DFT results

Calculations on orthorhombic CaZn<sub>2</sub> (011) (Imma) with PET-MAD (on structures that it relaxed, not DFT) yield a dissociative adsorption barrier of gas-phase NH<sub>3</sub> (MLIP, on MLIP-relaxed structures) of 0.31 eV and a dissociation barrier of adsorbed NH<sub>3</sub> (MLIP, on MLIP-relaxed structures) of 1.12 eV.

With PET-MAD (on structures that it relaxed, not DFT), we obtain for the (10-12) surface of ZrNiP (P63/mmc) a dissociative adsorption barrier of gas-phase NH<sub>3</sub> (MLIP, on MLIP-relaxed structures) of 0.00 eV and a dissociation barrier of adsorbed NH<sub>3</sub> (MLIP, on MLIP-relaxed structures) of 0.78 eV.

With PET-MAD (on structures that it relaxed, not DFT), we obtain for the (001) surface of CaCoSi (P4/nmm) a dissociative adsorption barrier of gas-phase NH<sub>3</sub> (MLIP, on MLIP-relaxed structures) of 0.11 eV and a dissociation barrier of adsorbed NH<sub>3</sub> (MLIP, on MLIP-relaxed structures) of 0.75 eV.

Calculations on tetragonal LiSbSnTh (102) (P4/nmm) with PET-MAD (on structures that it relaxed, not DFT) yield a dissociative adsorption barrier of gas-phase NH<sub>3</sub> (MLIP, on MLIP-relaxed structures) of 0.00 eV and a dissociation barrier of adsorbed NH<sub>3</sub> (MLIP, on MLIP-relaxed structures) of 0.53 eV.